Calculations on (cyclopentadienyl)indium adsorbed on a full inhibitor layer of aniline (bound by aniline → C6H6N* + ½ H2; 4.5 per nm²), less one molecule per cell, on bare (100) face of TiN (in-plane cell area 1.78 nm²) with transition-state theory on rev-vdW-DF2//r²SCAN+rVV10 (remark: not checked against measurements; its electronic state is in doubt; with estimated vibrations) yield a Arrhenius activation energy of molecular desorption (250 °C) of 0.34 eV, a log10 of the rate constant of molecular desorption in s⁻¹ (150 °C) of 12.0 and a log10 of the rate constant of molecular desorption in s⁻¹ (250 °C) of 12.8.

With r²SCAN+rVV10, we obtain for the reaction Ru(EtCp)(dmpd) → Ru(dmpd)* + EtCp* (Ru(EtCp)(dmpd) = (2,4-dimethylpentadienyl)(ethylcyclopentadienyl)ruthenium) at a full inhibitor layer of butanethiol (bound by BuSH → C4H9S* + ½ H2; 6.1 per nm²) on bare copper(111) (in-plane cell area 1.48 nm²) (remark: not checked against measurements; a surface atom is drawn up, over an unknown barrier; from a constrained structure, not a true saddle; its electronic state is in doubt) a transition-state energy (relative to the separated reactants) of 4.11 eV, an activation barrier (from the adsorbed state) of 4.54 eV and a shift of the transition-state energy by the inhibitor (inhibited less uninhibited surface, each at its best site) of 4.09 eV.

Calculations on the reaction Mo(cht)(CO)3 → Mo(cht)(CO)2* + CO* (Mo(cht)(CO)3 = tricarbonyl(cycloheptatriene)molybdenum) at a full inhibitor layer of aniline (bound by aniline → C6H6N* + ½ H2; 2.6 per nm²) on bare Mo(110) (1.54 nm² cell) with r²SCAN+rVV10 yield a Bader charge of the reacting C atom at the transition state of 0.31 e.

Calculations on the reaction [C4H9S]* + HfCl4 → Cl* + [C4H9S]HfCl3* at a full inhibitor layer of butanethiol (bound by BuSH → C4H9S* + ½ H2; 5.7 per nm²), less one molecule per cell, on (2×2)-O/Ru(0001) with 1/4 ML of O at hcp sites (in-plane cell area 1.76 nm²) with r²SCAN+rVV10 (remark: not checked against measurements; the reference layer relaxed to a lower form; the top may be a constrained point on the way into the layer) yield a transition-state energy (relative to the separated reactants) of 1.41 eV.

Calculations on the reaction Hf(NMe2)4 → HfC8H24N4(H)* (in which the surface's O-H bond parts, with what it took from the surface in brackets; Hf(NMe2)4 = tetrakis(dimethylamido)hafnium) at a full inhibitor layer of phenylphosphonic acid (bound by PhPO3H2 + OH* → PC6H5O3* + H* + H2O; 3.3 per nm²), less one molecule per cell, on a-HfO2 slab with 6.7 surface OH per nm² (1.19 nm² periodic slab, gas held at 10 Pa) with transition-state theory on optB88-vdW//r²SCAN+rVV10 (remark: not checked against measurements; from a constrained structure, not a true saddle; one patch of a glass that a learned potential made; the top may be a constrained point on the way into the layer; with estimated vibrations) yield a log10 of the rate constant of the reaction from the adsorbed state in s⁻¹ (250 °C) of 1.9.

Calculations on the reaction O-H* + MoO2Cl2 → O-MoO2Cl* + HCl at a full inhibitor layer of butylphosphonic acid (bound by BuPO3H2 + OH* → PC4H10O3* + H2O; 1.4 per nm²), less one molecule per cell, on amorphous WO3 with 4.1 OH per nm² (a model of tungsten's native oxide) (1.46 nm² cell, gas at 10 Pa) with transition-state theory on ωB97M-V//r²SCAN+rVV10 (remark: not checked against measurements; a lower path may exist; from a constrained structure, not a true saddle; one patch of a glass that a learned potential made; the constraint may raise the top; with estimated vibrations) yield a log10 of the net rate per site in s⁻¹, ignoring competing reactions (250 °C) of -0.8, a log10 of the net rate per site in s⁻¹, ignoring competing reactions (400 °C) of -0.8 and a log10 of the net rate per site in s⁻¹, ignoring competing reactions (550 °C) of -0.8.

Calculations on the reaction [C6H6N]* + WF6 → F* + [C6H6N]WF5* at a full inhibitor layer of aniline (bound by aniline → C6H6N* + ½ H2; 2.7 per nm²) on bare tungsten(110) (in-plane cell area 1.48 nm²) with r²SCAN+rVV10 (remark: not checked against measurements) yield a reaction energy (from the separated reactants to the adsorbed products) of -1.00 eV.

Calculations on the reaction O-H* + Zr(NMe2)4 → O-Zr(NMe2)3* + HNMe2 (Zr(NMe2)4 = tetrakis(dimethylamido)zirconium) on native-oxide model for ruthenium consisting of a disordered RuO2 layer on Ru(0001) with 3.8 OH per square nanometre (1.57 nm² periodic slab, gas held at 10 Pa) with transition-state theory on r²SCAN+rVV10 (remark: this method missed its lab check on sticking probabilities; includes a change of the surface's moments; includes a rearrangement of the surface; one patch of a glass that a learned potential made) yield a log10 of the net rate per site in s⁻¹, ignoring competing reactions (150 °C) of 3.7, a log10 of the net rate per site in s⁻¹, ignoring competing reactions (250 °C) of 4.1, a log10 of the net rate per site in s⁻¹, ignoring competing reactions (350 °C) of 4.1 and a log10 of the net rate per site in s⁻¹, ignoring competing reactions (450 °C) of 4.1.

With optB88-vdW//r²SCAN+rVV10, we obtain for the reaction [C4H9O3P]H* + MoO2Cl2 → [C4H9O3P]MoOCl2(OH)* at a full inhibitor layer of butylphosphonic acid (bound by BuPO3H2 → PC4H10O3* + H*; 2.8 per nm²) on wurtzite CoO(0001) with 5.7 bridging OH per nm² (a model of cobalt's native oxide) (1.40 nm² cell) (remark: not checked against measurements; a chelated product may be lower; its electronic state is in doubt; this method nearly closes the oxide's gap) a reaction energy (from the separated reactants to the adsorbed products) of -1.20 eV.

With transition-state theory on r²SCAN+rVV10, we obtain for the reaction [C6H5N]H* + InMe3 → [C6H5N]InMe2* + CH4 (InMe3 = trimethylindium) at a full inhibitor layer of aniline (bound by aniline + OH* → C6H6N* + H2O; 4.5 per nm²), less one molecule per cell, on a-Al2O3 slab with 7.2 surface OH per nm² (1.11 nm² periodic slab, gas held at 10 Pa) (remark: not checked against measurements; one patch of a glass that a learned potential made; the slab has a lower form; with estimated vibrations) a Arrhenius activation energy of the reaction from the adsorbed state (250 °C) of 1.50 eV, a log10 of the prefactor of the reaction from the adsorbed state in s⁻¹ (250 °C) of 14.7, a log10 of the rate constant of the reaction from the adsorbed state in s⁻¹ (250 °C) of 0.2, a log10 of the reverse rate constant in s⁻¹ (250 °C) of -0.1 and a log10 of the reaction probability per collision (250 °C) of -9.1.

With transition-state theory on ωB97M-V//r²SCAN+rVV10, we obtain for the reaction O-H* + HfCl4 → O-HfCl3* + HCl at a full inhibitor layer of (dimethylamino)dimethyl(3,3,3-trifluoropropyl)silane (bound by SiMe2(C2H4CF3)(NMe2) + H* → SiC5H10F3* + C2H7N; 2.1 per nm²) on a-SiO2 slab with 4.1 surface OH per nm² (1.45 nm² periodic slab, gas held at 10 Pa) (remark: not checked against measurements; one patch of a glass that a learned potential made; the slab has a lower form; with estimated vibrations) a log10 of the net rate per site in s⁻¹, ignoring competing reactions (150 °C) of -1.6, a log10 of the net rate per site in s⁻¹, ignoring competing reactions (250 °C) of -1.3 and a log10 of the net rate per site in s⁻¹, ignoring competing reactions (350 °C) of -1.2.

Calculations on bis(acetylacetonato)dicarbonylruthenium adsorbed on amorphous Si3N4 with surface densities of 4.3 NH2 and 4.3 NH per nm² (2.33 nm² periodic slab, gas held at 10 Pa) with transition-state theory on ωB97M-V//r²SCAN+rVV10 (remark: not checked against measurements; one patch of a glass that a learned potential made; the slab has a lower form) yield a log10 of the equilibrium fractional coverage by the intact molecule, ignoring reactions (250 °C) of -5.1.

With optB88-vdW//r²SCAN+rVV10, we obtain for the reaction [C4H9S]* + HfCl4 → Cl* + [C4H9S]HfCl3* at a full inhibitor layer of butanethiol (bound by BuSH + OH* → C4H9S* + H2O; 5.5 per nm²) on wurtzite ZnO(0001) surface hydroxylated with 5.6 OH/nm² at bridging sites (in-plane cell area 1.44 nm²) (remark: not checked against measurements; the polar slab has an unscreened field; the top may be a constrained point on the way into the layer; the top of the way in, as none of the reaction's own was located) a transition-state energy (relative to the separated reactants) of 1.97 eV.

Calculations on bis(ethylcyclopentadienyl)ruthenium adsorbed on Ge(100)-(2×1), with one H on each dimer atom (1.28 nm² cell) with transition-state theory on ωB97M-V//r²SCAN+rVV10 (remark: not checked against measurements) yield a Arrhenius activation energy of molecular desorption (250 °C) of 0.70 eV, a log10 of the rate constant of molecular desorption in s⁻¹ (150 °C) of 8.9, a log10 of the rate constant of molecular desorption in s⁻¹ (250 °C) of 10.5, a log10 of the rate constant of molecular desorption in s⁻¹ (350 °C) of 11.6 and a log10 of the rate constant of molecular desorption in s⁻¹ (450 °C) of 12.3.

Calculations on MoCl5 adsorbed on a full inhibitor layer of butanethiol (bound by BuSH → C4H9S* + H*; 3.6 per nm²) on clean CoSi2(111) terminated by a Si-Co-Si trilayer (in-plane cell area 1.10 nm²) with transition-state theory on r²SCAN+rVV10 (remark: not checked against measurements; each molecule is taken to wait as the bound ion; the adsorbed precursor is ionized, so this holds only at about one per cell; with estimated vibrations) yield a Arrhenius activation energy of molecular desorption (400 °C) of 1.65 eV, a log10 of the prefactor of molecular desorption in s⁻¹ (400 °C) of 16.8, a log10 of the rate constant of molecular desorption in s⁻¹ (250 °C) of 0.9, a log10 of the rate constant of molecular desorption in s⁻¹ (400 °C) of 4.5 and a log10 of the rate constant of molecular desorption in s⁻¹ (550 °C) of 6.7.

With r²SCAN+rVV10, we obtain for the reaction Mo(CO)3(cht·H)* + H2 → MoH(CO)3(cht·H)* + H* (with that H on an atom that held the fragment) on amorphous TiO2 with an OH density of 4.1 nm⁻² and an adsorbed O-Mo(CO)3(cht·H)* left by O-H* + Mo(cht)(CO)3 (in-plane cell area 1.46 nm²) (remark: not checked against measurements; one patch of a glass that a learned potential made) a reaction energy (from the separated reactants to the adsorbed products) of 0.02 eV.

With transition-state theory on r²SCAN+rVV10, we obtain for the reaction O-H* + Ru(tmm)(CO)3 → O-Ru(CO)3(tmm·H)* (Ru(tmm)(CO)3 = tricarbonyl(trimethylenemethane)ruthenium) at a full inhibitor layer of butanethiol (bound by BuSH + OH* → C4H9S* + H2O; 4.1 per nm²), less one molecule per cell, on amorphous MoO3 with 4.1 OH/nm² (model of the native oxide on Mo) (1.46 nm² periodic slab, gas held at 10 Pa) (remark: not checked against measurements; from a constrained structure, not a true saddle; one patch of a glass that a learned potential made; the product can fall back, so it assumes a further step that takes 1 s; with estimated vibrations) a log10 of the net rate per site in s⁻¹, ignoring competing reactions (150 °C) of -11.5, a log10 of the net rate per site in s⁻¹, ignoring competing reactions (250 °C) of -9.6 and a log10 of the net rate per site in s⁻¹, ignoring competing reactions (350 °C) of -9.8.

With transition-state theory on ωB97M-V//r²SCAN+rVV10, we obtain for tetrakis(dimethylamido)hafnium adsorbed on a full inhibitor layer of butanethiol (bound by BuSH + OH* → C4H9S* + H2O; 5.8 per nm²), less one molecule per cell, on OH-terminated hexagonal La2O3(0001) at a coverage of 10.0 OH nm⁻² (1.20 nm² periodic slab, gas held at 10 Pa) (remark: not checked against measurements; the slab has a lower form; the surface has many forms, and lower ones may exist; with estimated vibrations) a log10 of the equilibrium fractional coverage by the intact molecule, ignoring reactions (250 °C) of -7.6.

With optB88-vdW//r²SCAN+rVV10, we obtain for the reaction Si-H* + RuO4 → Si-(RuO4·H)* on Si(110), with one H on each top Si atom (1.25 nm² cell) (remark: r2SCAN+rVV10 missed its lab check on barriers; a lower path may exist; a lower, reacted state exists; an electron probably moves on adsorption) an activation barrier (from the adsorbed state) of 0.13 eV.

With transition-state theory on optB88-vdW//r²SCAN+rVV10, we obtain for the reaction Ta(NMe2)5 → Ta(NMe2)4* + NMe2* (Ta(NMe2)5 = pentakis(dimethylamido)tantalum) at a full inhibitor layer of acetic acid (bound by AcOH → C2H3O2* + ½ H2; 5.2 per nm²), less one molecule per cell, on pristine cubic TaN(100), distorted (1.54 nm² periodic slab, gas held at 10 Pa) (remark: not checked against measurements; a product has no bond to the surface, and might desorb; from a constrained structure, not a true saddle; its electronic state is in doubt; the ideal slab's distortion is peculiar to this cell; with estimated vibrations) a log10 of the reverse rate constant in s⁻¹ (250 °C) of -2.0.